Simulation summary

DFT (PBEsol) run on IrNiGe2Si2 (space group R-3m), Al substituting for Ge, 1 in 8 finished: substitution energy = -0.77 eV
DFT (PBEsol) run on RuIr (space group Cm), Au substituting for Ru (site 5 of 5), 1 in 15 finished: substitution energy = 1.45 eV
PET-MAD-S 1.6 (machine-learned potential) run on Ba2Ga3Sn5 (space group C222), Sb substituting for Sn (site 1 of 4), 1 in 15 finished: substitution energy = -0.18 eV
HSE06 hybrid DFT run on FeB4 (iron tetraboride) (space group P63/mmc), Al replacing B (7-fold site), 1/32 substitution (remark: doubtful) finished: substitution energy = 1.76 eV